First-principles data

At the DD-PBE0 on HSE06 geometries level, platinum at a substitutional site in diamond cubic silicon (space group Fd-3m) (charge +1, spin 1/2, about C3v symmetry, nucleus: Si with 3 Si at 2.35 to 2.36 Å and 1 Pt at 2.37 Å, with the most spin) shows a net spin within the atom's Voronoi cell of 0.205 electrons.